First-principles data

## fluorinated bixbyite Y2O3(111), with 3.1 bridging F per nm², recoil ejection of O from the surface, kick along the outward normal to the O atom, which has 3 O-Y bonds to the surface and lies 0.55 Å below the highest atom, 1.94 nm² cell at 0 K
r²SCAN molecular dynamics results
remark: not checked against measurements; from the kinematics of one elastic head-on hit from behind, so not a sputtering threshold
minimum incident He ion energy to reach the recoil threshold: 16.3 eV
minimum incident Ne ion energy to reach the recoil threshold: 10.6 eV
minimum incident Ar ion energy to reach the recoil threshold: 12.8 eV
minimum incident Kr ion energy to reach the recoil threshold: 19.4 eV
minimum incident Xe ion energy to reach the recoil threshold: 26.9 eV
minimum electron kinetic energy needed to reach the recoil threshold: 71.1 keV